{"formula": "GeSi4C", "sg": "Imm2", "xc": "r²SCAN", "ρ [g/cc]": 3.197, "avg. NN distance rNN [angstrom]": 2.184, "a [angstrom]": 3.597, "cell parameter along the b axis [angstrom]": 3.655, "lattice parameter c [angstrom]": 15.56, "average distance from the Ge site to its 2 nearest neighbors [angstrom]": 2.137}